Computed values

Within rev-vdW-DF2, BHOC(CF3)(CHC(CF3)(O)) adsorbed on Ir(100) is found to have an adsorbate net charge from Bader charge analysis of -0.46 e, a Δφ on adsorption at 1.86 nm² per adsorbate of 0.16 eV and a top harmonic vibrational frequency of the adsorbed species of 3062 1/cm. Within rev-vdW-DF2, H2 on Ru/Si-terminated RuSi(110) (CsCl type) with 6.2 P/nm² precoverage (0.97 nm² cell) is found to have an adsorbate net charge from Bader charge analysis of -0.01 e, an adsorption-induced work function shift Δφ of 0.00 eV and a top harmonic vibrational frequency of the adsorbed species of 4239 1/cm. XeF2 on clean monoclinic HfO2(001) (coverage 0.95 per nm², intact) was studied in r2SCAN+rVV10 (remark: the surface is metastable, as it has a lower form; at best metastable, as a reacted form is lower in r2SCAN+rVV10), where its Q_Bader(adsorbate), net equals -0.01 e and its vacuum-level change caused by the adsorbate equals -0.47 eV. (CH3)2NNH2 adsorbed on Mo(110) precovered with 1.1 PhMe per nm² (1.75 nm² cell) was studied in rev-vdW-DF2, where its adsorbate net charge from Bader charge analysis equals -0.02 e, its adsorption-induced work function shift Δφ equals -0.67 eV and its top harmonic vibrational frequency of the adsorbed species equals 3281 1/cm. atomic I coadsorbed with Cp on Rh(111) (Cp preadsorbed at 1.9 per nm²) (1.57 nm² cell) was studied in rev-vdW-DF2, where its adsorbate net charge from Bader charge analysis equals -0.12 e, its adsorption-induced work function shift Δφ equals -0.04 eV and its top harmonic vibrational frequency of the adsorbed species equals 117 1/cm.